Calculated properties

[DFT-HSE06] LaSnO2Br [Fmm2]: lattice parameter a = 5.667 Å, cell parameter along the b axis = 17.09 Å, lattice constant c = 12.36 Å, ρ = 6.150 g/cm^3, mean nearest-neighbour distance = 2.483 Å, mean bond length at the La site for 4-fold coordination = 2.378 Å
[DFT-r2SCAN] Sc₅NCl₈ [C2/m, monoclinic]: lattice parameter a = 17.92 Å, cell parameter along the b axis = 3.495 Å, lattice constant c = 12.04 Å
[DFT-r2SCAN] Cu₃InSe₄ [I-42m, tetragonal]: lattice parameter a = 5.638 Å, lattice constant c = 11.20 Å, ρ = 5.798 g/cm^3, mean nearest-neighbour distance = 2.409 Å, minimum distance between any two atoms = 2.379 Å
[r2SCAN+D3(BJ)] TiBrI2 [Amm2], Hf substituting for Ti, 1 in 8: lattice parameter a = 6.289 Å, cell parameter along the b axis = 12.09 Å, lattice constant c = 7.142 Å, average of the 7 shortest interatomic distances from the doping site = 2.797 Å, relative change in mean atomic volume = 1.085 %
[DFT-r2SCAN] PbCd₃Se₂Te₂ [Cm, monoclinic], arsenic substitutional on tellurium (As_Te) (next to 4 Cd), 1-in-8 replacement: lattice parameter a = 16.37 Å, cell parameter along the b axis = 4.450 Å, lattice constant c = 7.715 Å, average of the 4 shortest interatomic distances from the doping site = 2.616 Å, relative change in mean atomic volume = -0.991 %
[DFT-PBEsol] Tb₃Mn₃Ga₂Si [P31m, trigonal]: lattice parameter a = 6.925 Å, lattice constant c = 3.893 Å
[DFT-r2SCAN] ZrNbV₂Ge₂ [P4mm, tetragonal], chromium substitutional on niobium (Cr_Nb), 1-in-4 replacement: lattice parameter a = 3.652 Å, lattice constant c = 7.210 Å, average of the 5 shortest interatomic distances from the doping site = 2.700 Å, relative change in mean atomic volume = -0.145 %
[DFT-HSE06] Ca3WO6 [R-3], Br substituting for O (site 2 of 2), 1 in 24: lattice parameter a = 9.446 Å, lattice constant c = 11.12 Å, mean dopant–nearest-neighbour distance = 2.758 Å, relative change in mean atomic volume = 3.007 %